Simulation summary

DD-PBE0 run on CaMgPH (R-3m), -1% biaxial strain in the (0001) plane finished: theoretical band gap E_g = 2.07 eV
GW (G₀W₀@r²SCAN) run on AgNCO (R3m) finished: theoretical E_g (direct) = 3.945 eV
SevenNet-0 (machine-learned potential) run on SrSnHf₂O₆ (P4/mmm) finished: single-crystal elastic constant C44 = 65.65 GPa, Poisson's ratio ν_H in the Hill approximation = 0.290, longitudinal wave speed c_L in a polycrystal = 6.050 km/s, S-wave velocity of the polycrystalline material = 3.292 km/s, Debye characteristic temperature from elastic data = 451.6 K
HSE06 run on CaTa₇O₉ (P4/mmm) (remark: without LO-TO splitting) finished: highest Γ-point phonon frequency = 703 cm⁻¹